α-dibismuth triselenide, Er at the Bi position
functional: r²SCAN+rVV10
Q_Bader(Er), q = 0: 1.87 e